[DFT-r2SCAN] Zr₂GaAsSeS (space group P4̄m2, #115): volume = 18.6 Å³/atom
[DFT-r2SCAN] Al₂TaSc (space group I4/mmm, #139): energy of formation = -0.30 eV/atom
[DFT-r2SCAN] TiWC (space group P4/nmm): bulk modulus = 255 GPa
[DFT-r2SCAN] TaHf₂C₃ (space group Immm, #71): net moment = 0.00 μB/atom
[DFT-r2SCAN] Nb₁₁Ga₂O₁₈ (space group P1̄, #2): density = 5.97 g/cm³, energy above competing phases = 79 meV/atom, cohesive energy = 6.53 eV/atom
[DFT-r2SCAN] Mo₂V₄N₇ (space group P6₃mc, #186): density = 6.99 g/cm³, energy above competing phases = 68 meV/atom, cohesive energy = 5.85 eV/atom, states at Fermi level = 0.22 per eV per atom
[DFT-r2SCAN] Be₃Co₂ (space group R3̄m, #166): density = 5.54 g/cm³, energy above competing phases = 64 meV/atom, cohesive energy = 4.31 eV/atom, states at Fermi level = 0.58 per eV per atom
[r²SCAN+rVV10] InSb₂Se₆ (0001) (space group P3̄1m, #162): work function = 5.52 eV
[HSE06 with spin-orbit coupling] PdK₂S (space group Cmcm, #63): calculated band gap = 1.21 eV
[r²SCAN+rVV10] Bi₃Al₂Ti₉Cs (space group P3̄m1, #164) (remark: the magnetic order is undecided): net moment = 0.00 μB/atom
[DFT-r2SCAN] YBa₂F₇ (101̄) (space group C2/c, #15): surface energy = 0.47 J/m2
[r²SCAN+U] MnP2O7 (space group P21): calculated least direct gap = 2.10 eV
[RPBE] ordered Mg₀.₂₅Zn₂.₇₅Ni₂Ge (111) (space group P1, #1) (remark: on the MgZn3 side of (111), C next to Zn, O to Mg and Zn): energy of CO2's fragments side by side in RPBE = 0.19 eV
[r²SCAN+rVV10] Hf₃₂Rb₇Cl₃₉ (space group C2/m, #12): density = 6.66 g/cm³, energy above competing phases = 38 meV/atom, cohesive energy = 5.10 eV/atom, states at Fermi level = 0.15 per eV per atom
[DFT-r2SCAN] Zr₅CTe₃ (space group Pmm2, #25): net moment = 0.00 μB/atom
[r²SCAN+rVV10] SbSiTe₃ (space group R3̄, #148): density = 5.46 g/cm³, energy above competing phases = -25 meV/atom, cohesive energy = 3.16 eV/atom